First-principles data

Formula & System & Theory & Remark & Result \\
\hline
pristine Ru(0001) & reaction CH3O3S* + H2O → MeSO3H + OH* at a full inhibitor layer of methanesulfonic acid (bound by MeSO3H → CH3SO3* + ½ H2; 5.7 per nm²), 1.57 nm² surface unit cell & RPBE//r2SCAN+rVV10 & r2SCAN+rVV10 missed its lab check on layers' densities and losses; the reference surface relaxed to a lower form & reaction energy (from the separated reactants to the adsorbed products) 0.73 eV; reaction energy (from the separated reactants to the separated products) 1.10 eV; desorption energy of the gaseous product 0.38 eV \\
bare TaN(100) (cubic, distorted) & reaction BuSH → SBu* + H* (by S-H scission, with the H going to the surface's N; BuSH = butanethiol), 1.54 nm² surface unit cell & rev-vdW-DF2//r2SCAN+rVV10 & not checked against measurements; a structure isn't fully relaxed; its electronic state is in doubt; the ideal slab's distortion is peculiar to this cell & reaction energy (from the separated reactants to the adsorbed products) -1.25 eV \\
bare Cu(100) & reaction MoCl5 → MoCl5* (between the inhibitors) at a full inhibitor layer of butanethiol (bound by BuSH → C4H9S* + ½ H2; 5.9 per nm²), less one molecule per cell,, 1.01 nm² cell & r2SCAN+rVV10 & not checked against measurements; the inhibitors move aside, over an unknown barrier; the reference layer relaxed to a lower form & reaction energy (from the separated reactants to the adsorbed products) -2.73 eV \\
pristine W(110) & reaction Zr(NMe2)4 → Zr(NMe2)3* + NMe2* (Zr(NMe2)4 = tetrakis(dimethylamido)zirconium) at a full inhibitor layer of aniline (bound by aniline → C6H6N* + ½ H2; 2.7 per nm²), 1.48 nm² surface unit cell & rev-vdW-DF2//r2SCAN+rVV10 & not checked against measurements & reaction energy (from the separated reactants to the adsorbed products) -0.16 eV \\
clean TiN(100) surface & reaction MoO2Cl2 → MoO2Cl* + Cl* at a full inhibitor layer of 1,2-ethanedithiol (bound by ethanedithiol → C2H5S2* + ½ H2; 3.4 per nm²), 1.78 nm² surface unit cell & rev-vdW-DF2//r2SCAN+rVV10 & not checked against measurements; the inhibitors move aside, over an unknown barrier; the reference layer relaxed to a lower form & reaction energy (from the separated reactants to the adsorbed products) -0.90 eV \\
model SiOCH: methylated a-SiO2, 2.8 Si-CH3 nm⁻², 1.4 OH nm⁻² & reaction [C9H17N2]* + Ru(tmm)(CO)3 → [C9H17N2]Ru(tmm)(CO)2* + CO (Ru(tmm)(CO)3 = tricarbonyl(trimethylenemethane)ruthenium) at a full inhibitor layer of 1,3-diisopropylimidazol-2-ylidene (bound by IiPr + H* → C9H17N2*; 0.7 per nm²), 1.45 nm² surface unit cell & rev-vdW-DF2//r2SCAN+rVV10 & not checked against measurements; a product has no bond to the surface, and might desorb; one patch of a glass that a learned potential made; the slab may have a lower form & reaction energy (from the separated reactants to the adsorbed products) 1.67 eV \\
aminated m-HfO2(001) with 3.8 bridging NH2/nm² and 3.8 bridging OH/nm² & reaction O-H* + MoO2Cl2 → O-MoO2Cl* + HCl at a full inhibitor layer of aniline (bound by aniline + NH2* → C6H6N* + NH3; 3.8 per nm²), 1.06 nm² surface unit cell & HSE06-D3(BJ)//r2SCAN+rVV10 & not checked against measurements; other bonds change too; the slab has a lower form & reaction energy (from the separated reactants to the separated products) 0.19 eV \\
clean (001) surface of C54-type TiSi2 & reaction C6H6N* + H2 → aniline + H* at a full inhibitor layer of aniline (bound by aniline → C6H6N* + H*; 4.5 per nm²), 1.57 nm² surface unit cell & r2SCAN+rVV10 & this method missed its lab check on layers' densities and losses; other bonds change too; the slab has a lower form & reaction energy (from the separated reactants to the adsorbed products) -0.34 eV; reaction energy (from the separated reactants to the separated products) 1.38 eV; desorption energy of the gaseous product 1.72 eV \\
Si(100)-(2×1), with one H on each dimer atom, carrying the product of Si-H* + MoCp2H2 → Si-MoH2(C5H5)* + CpH & reaction MoH2(C5H5)* + H2 → MoH3* + CpH, 1.18 nm² surface unit cell & rev-vdW-DF2//r2SCAN+rVV10 & not checked against measurements; the precursor's own reaction is doubtful & reaction energy (from the separated reactants to the adsorbed products) 0.20 eV; reaction energy (from the separated reactants to the separated products) 2.95 eV; desorption energy of the gaseous product 2.75 eV \\
amorphous WO3 with 4.1 OH per nm² (a model of tungsten's native oxide) & reaction [C4H9O3P]H* + Hf(NMe2)4 → [C4H9O3P]Hf(NMe2)3* + HNMe2 (Hf(NMe2)4 = tetrakis(dimethylamido)hafnium) at a full inhibitor layer of butylphosphonic acid (bound by BuPO3H2 + OH* → PC4H10O3* + H2O; 1.4 per nm²), 1.46 nm² cell & r2SCAN+rVV10 & not checked against measurements; may be too low, as electrons probably enter the slab's coarsely sampled conduction band; one patch of a glass that a learned potential made & reaction energy (from the separated reactants to the adsorbed products) -2.22 eV; reaction energy (from the separated reactants to the separated products) -1.49 eV \\
1 ML H(fcc)/Co(0001) & reaction MoO2Cl2 → MoO2Cl* + Cl*, 0.84 nm² surface unit cell & r2SCAN+rVV10 & not checked against measurements & reaction energy (from the separated reactants to the adsorbed products) 0.76 eV \\
wurtzite CoO(0001) with 5.7 bridging OH per nm² (a model of cobalt's native oxide), carrying the product of O-H* + RuCpEt(CO)2 → O-RuEt(CO)2* + CpH & reaction RuEt(CO)2* + H2 → RuH(CO)2* + C2H6, 1.40 nm² surface unit cell & optB88-vdW//r2SCAN+rVV10 & not checked against measurements; this method nearly closes the oxide's gap & reaction energy (from the separated reactants to the adsorbed products) -0.79 eV; reaction energy (from the separated reactants to the separated products) -0.46 eV; desorption energy of the gaseous product 0.33 eV \\